Computed values

[PBEsol] Ra₃CaO₄ in Cmmm: shear modulus (Hill average) = 32.62 GPa, Young's modulus (Hill average) = 85.11 GPa, Poisson's ratio (Hill average) = 0.304, longitudinal speed of sound in a polycrystal = 3.828 km/s, transverse speed of sound in a polycrystal = 2.030 km/s
[PET-OMAD-S (machine-learned potential)] CsTlCu₂BrCl₃ in P1: shear modulus (Hill average) = 3.52 GPa, Young's modulus (Hill average) = 9.44 GPa, highest zone-centre vibration of the computed cell = 392.5 cm⁻¹, energy of mixing from CsTlCu2Cl4 and CsTlCu2Br4 in the I222 structure = -1.397 meV/atom, Poisson's ratio (Hill average) = 0.343, longitudinal speed of sound in a polycrystal = 1.831 km/s